Computed values

According to HSE06, Cs2CdVBr6 (space group Fm-3m, no. 225) has a size of the largest magnetic moment inside any vanadium atomic sphere of 2.61 Bohr magnetons.